DFT results

## CaSc4Pd5 (space group P4/mmm)
DFT (r2SCAN) results
bulk resistivity times mean free path along the axis where the product is largest: 19.7 ×10⁻¹⁶ Ω m²

## orthorhombic Y₃Ru₂Ge₂ (space group No. 57)
DFT (r2SCAN) results
bulk resistivity times mean free path along the axis where the product is largest: 91.7 ×10⁻¹⁶ Ω m²